Computed values

amorphous InGaZnO4 with a low mass density of 5.53 g cm⁻³, O atom (neighbours Ga at 1.85 Å (which has 4 O), Ga at 1.88 Å (4 O), Ga at 1.93 Å (4 O)), defect-free, melt-quenched sample 3, broadened by 1 eV, energy scale aligned to the experimental peak of ZnO / r²SCAN with half a core hole (remark: not checked against measurements; a learned potential made the glass) / peak cross-section of the O K-edge absorption (1st of 3 peaks): 0.89 Mb / peak cross-section of the O K-edge absorption (2nd of 3 peaks): 0.91 Mb / peak cross-section of the O K-edge absorption (3rd of 3 peaks): 1.38 Mb